First-principles data

When CrFe5Pd2 (I4/mmm) is calculated with rVV10 (remark: doubtful; without LO-TO splitting), the maximum zone-center phonon frequency (no LO-TO splitting) is 264 1/cm. We ran HSE on BaCdBiF (P4/nmm) and found that its volume per atom is 27.1 Å^3/atom.